Computed values

r2SCAN run on orthorhombic Ti₃VC₄ in Cmmm finished: surface energy of the easiest face's energetically favored termination at the upper limit of the C chemical potential = 1.60 J/m^2, C-rich-limit work function ϕ of the energetically favoured termination of the easiest-to-form face = 4.16 eV